First-principles data

tetragonal Al2InSb3 (100) surface (space group I-4m2), 11.1 Å film by r²SCAN+D4 → ionization potential 4.9 eV
hexagonal H4NF (10-10) surface, 11.3 Å film by LDA → ionization potential 7.1 eV